Task: estimate the r²SCAN+rVV10 result for PtSnSe4 [P2/m].
Answer: effective electron mass at 4° to the c direction 0.40 m0, m_e* (4° from a*) 0.59 m0 and electron mass parallel to the b-axis 1.1 m0